Formula  Space group  System  Method  Remark  Result
MgCd4Se5  I-4  -  r2SCAN+D3(BJ)  doubtful: it includes the strain energy of another functional's geometry  enthalpy of formation -0.88 eV per atom
ZnMoO4  P2/c  Au substituting for Mo, 1 in 4  rVV10  -  net spin magnetic moment per cell 0.999 μB; largest atomic spin magnetic moment 0.245 μB
Y6RhZn5  Cmmm, #65  -  MACE-MPA-0 (machine-learned potential)  -  enthalpy of formation -0.46 eV per atom
Ta2WAlC2  P3m1, #156  neutral v_Al center (next to 6 Al, 3 Ta and 3 W), 48-atom cell  PBEsol  -  electronic DOS in a window of about ±0.4 eV centered on the Fermi energy 0.346 states/eV per atom
FrZnBi(11-20)  P-6m2, #187  7.0 Å film  r2SCAN  -  ionization potential 3.55 eV
Au3In3BiSb2  P3m1, #156  Pt_Au center (next to 4 In and 4 Sb), 1 in 12  PET-MAD-S 1.6 (machine-learned potential)  -  energy of substitution -1.03 eV
Ga3B2P5  R3m  neutral Ga vacancy (site 1 of 3), 30-atom cell  rMS-RPBEl  -  calculated largest eigenvalue gap in the neighborhood of the Fermi level 0.266 eV; calculated energy separation between the highest filled and lowest empty states 0.000 eV
pyrite-type GeN2(110)  -  8.3 Å film  r2SCAN  -  calculated energy gap 0.00 eV
Ag2CuSbSe4(100)  I-42m, #121  14.3 Å film  HISS  -  calculated energy gap 0.00 eV
CaHgO2  P63/mmc  -  HSE06  -  calculated energy gap 3.88 eV
Pd7AlGe2  I4/mmm, #139  -  PET-MAD-S 1.6 (machine-learned potential)  -  elastic constant C44 67.25 GPa; ν (Hill average) 0.327; aggregate compressional wave velocity VP 4.860 km s⁻¹; vt (polycrystal) 2.462 km s⁻¹; elastic-constant Debye temperature TD 329.2 K
hexagonal tungsten carbide  -  Mn_W center, 1 in 18  r2SCAN  -  lattice parameter a 2.903 Å; c 2.822 Å; average of the 6 shortest interatomic distances from the doping site 2.156 Å; relative change in mean atomic volume -1.125 %